DFT results

At the DFT (LDA) level, the (11-20) surface of Ca2NBr (R-3m) (5.5 Å film) shows an electron affinity of 2.73 eV.
At the DFT-PBEsol level, a molybdenum diarsenide(010) slab (C2/m) (thickness t = 4.9 Å) shows a density of states within about 0.2 eV of the Fermi level of 0.675 states/eV per atom.
According to MACE-MPA-0 (machine-learned potential), Bi2 Ga1 Hf2 Ta1 Zr3 (Amm2) has a transverse speed of sound in a polycrystal of 2.152 km/s and an elastic Debye temperature of 255.9 K.
At the PET-MAD-S 1.6 (machine-learned potential) level, La3 Sc1 Zn4 (P4/mmm) shows a lowest optical phonon at the zone centre (negative if imaginary) of 45.37 cm⁻¹.